Task: estimate the one-shot HSE06 on r²SCAN+rVV10 orbitals and geometries result for a free-standing (001) slab of polar orthorhombic (Pca21) HfO2 with 6 cation layers (polar axis along c, 1×2 supercell (52 Å²) with 2 OH⁻ adsorbed on the positive surface and 2 H⁺ on the negative surface, 1 Be substituting for Hf and 1 oxygen vacancy, dopants in the outermost cation layer of the positive polar surface) (remark: the same calculation in r2SCAN+rVV10 missed its lab check; includes a lasting rearrangement of the host; the doped film is only metastable with the dopants in the middle).
Answer: segregation energy from the film's middle (negative if favorable) -1.007 eV per Be